Calculated properties

Crystal & System & Method & Remark & Result \\
\hline
a-HfO$_{2}$ with a surface OH coverage of 6.7 per nm² & reaction [C4H9S]* + HfI4 → I* + [C4H9S]HfI3 at a full inhibitor layer of butanethiol (bound by BuSH + OH* → C4H9S* + H2O; 3.3 per nm²), 1.19 nm² cell, gas at 10 Pa & transition-state theory on rev-vdW-DF2//r²SCAN+rVV10 & not checked against measurements; from a constrained structure, not a true saddle; in the adsorbed product the ligand only bridges to the surface; one patch of a glass that a learned potential made; with estimated vibrations & log10 of the back-reaction rate constant in s⁻¹ at 250 °C 9.1 \\
clean W(110) & reaction HfI4 → HfI3* + I* at a full inhibitor layer of 3-hexyne (bound by hexyne → C6H9* + ½ H2; 3.4 per nm²), less one molecule per cell,, 1.48 nm² cell, gas at 10 Pa & transition-state theory on rev-vdW-DF2//r²SCAN+rVV10 & not checked against measurements; an unconfirmed saddle; with estimated vibrations & log10 of the back-reaction rate constant in s⁻¹ at 250 °C 10.7; log10 of the reactive sticking coefficient at 250 °C 0.0 \\
TiN(100) (clean surface) & reaction Ru(EtCp)2 → C14H17Ru* + H* (by C-H scission, on the surface's metal atoms; Ru(EtCp)2 = bis(ethylcyclopentadienyl)ruthenium) at a full inhibitor layer of butylamine (bound by BuNH2 → C4H10N* + ½ H2; 5.6 per nm²), 1.78 nm² cell, gas at 10 Pa & transition-state theory on optB88-vdW//r²SCAN+rVV10 & not checked against measurements; a higher saddle may lie on the way; from a constrained structure, not a true saddle; other bonds change too; with estimated vibrations & log10 of the back-reaction rate constant in s⁻¹ at 250 °C 9.1; log10 of the reactive sticking coefficient at 250 °C -26.5 \\
clean Ru(0001) & reaction NiCp2 → C10H9Ni* + H* (by C-H scission; NiCp2 = bis(cyclopentadienyl)nickel), 1.01 nm² cell, gas at 10 Pa & transition-state theory on optB88-vdW//r²SCAN+rVV10 & r2SCAN+rVV10 missed its lab check on sticking probabilities; crowded by its periodic images & log10 of the back-reaction rate constant in s⁻¹ at 250 °C 6.9; log10 of the reactive sticking coefficient at 250 °C 0.0 \\
clean Mo(110) & reaction [CH3S]* + Mo(CO)6 → [CH3S]Mo(CO)5* + CO at a full inhibitor layer of methanethiol (bound by MeSH → CH3S* + ½ H2; 7.8 per nm²), 1.54 nm² cell, gas at 10 Pa & transition-state theory on rev-vdW-DF2//r²SCAN+rVV10 & not checked against measurements; a product has no bond to the surface, and might desorb; from a constrained structure, not a true saddle; with estimated vibrations & log10 of the back-reaction rate constant in s⁻¹ at 250 °C 4.0 \\